Computed values

the gas-phase protolysis Nb(CH3)3Cl2 + N2H4 → Nb(NH2NH)(CH3)3Cl + HCl
functional: transition-state theory with Eckart tunneling on r2SCAN-D4//ωB97X-D3(BJ)
remark: the same calculation in ωB97M-V missed its lab check on rates; a lower saddle may exist; a far lower saddle may exist; another path may be far faster
log10 of the rate constant in cm³ molecule⁻¹ s⁻¹ (100 °C, high-pressure limit): -17.9
log10 of the rate constant in cm³ molecule⁻¹ s⁻¹ (200 °C, high-pressure limit): -17.2
log10 of the rate constant in cm³ molecule⁻¹ s⁻¹ (300 °C, high-pressure limit): -16.7
log10 of the rate constant in cm³ molecule⁻¹ s⁻¹ (400 °C, high-pressure limit): -16.3

gas-phase ligand-exchange reaction RhCl3 + SiH3N(CH3)2 → Rh(N(CH3)2)Cl2 + SiH3Cl
functional: transition-state theory with Eckart tunneling on CCSD(T)//ωB97X-D3(BJ)
remark: not checked against measurements; in ωB97M-V at 300 °C it's limited by collisions, so only an upper bound; a ground state's spin is unsure; part of the path wasn't followed, so the barrier may be higher; needs a change of spin, so may be far slower; overstated, as the saddle lies below the reactants; its basis overbinds saddles with such heavy atoms, so the barrier is probably too low
log10 of the rate constant in cm³ molecule⁻¹ s⁻¹ (100 °C, singlet path, high-pressure limit): -9.5
log10 of the rate constant in cm³ molecule⁻¹ s⁻¹ (200 °C, singlet path, high-pressure limit): -9.5
log10 of the rate constant in cm³ molecule⁻¹ s⁻¹ (300 °C, singlet path, high-pressure limit): -9.4
log10 of the rate constant in cm³ molecule⁻¹ s⁻¹ (400 °C, singlet path, high-pressure limit): -9.4

the gas-phase silylation W((CH3)3CN)2(N(CH3)2)2 + SiH4 → W((CH3)3CN)2(N(CH3)2)(SiH3) + HN(CH3)2
functional: transition-state theory with Eckart tunneling on r2SCAN-D4//ωB97X-D3(BJ)
remark: not checked against measurements
log10 of the rate constant in cm³ molecule⁻¹ s⁻¹ (100 °C, high-pressure limit): -31.5
log10 of the rate constant in cm³ molecule⁻¹ s⁻¹ (200 °C, high-pressure limit): -27.6
log10 of the rate constant in cm³ molecule⁻¹ s⁻¹ (300 °C, high-pressure limit): -25.1
log10 of the rate constant in cm³ molecule⁻¹ s⁻¹ (400 °C, high-pressure limit): -23.3

gas-phase silylation Ni(CH2CHCH2)Cp + Si2Cl6 → Ni(SiCl3)Cp + SiCl3CH2CHCH2
functional: transition-state theory with Eckart tunneling on PW6B95-D3(BJ)//ωB97X-D3(BJ)
remark: not checked against measurements; needs a change of spin, so may be far slower; another path, which needs no crossing of spins, may set the rate; a far lower saddle may exist
log10 of the rate constant in cm³ molecule⁻¹ s⁻¹ (100 °C, triplet path, high-pressure limit): -27.0
log10 of the rate constant in cm³ molecule⁻¹ s⁻¹ (200 °C, triplet path, high-pressure limit): -24.5
log10 of the rate constant in cm³ molecule⁻¹ s⁻¹ (300 °C, triplet path, high-pressure limit): -22.8
log10 of the rate constant in cm³ molecule⁻¹ s⁻¹ (400 °C, triplet path, high-pressure limit): -21.6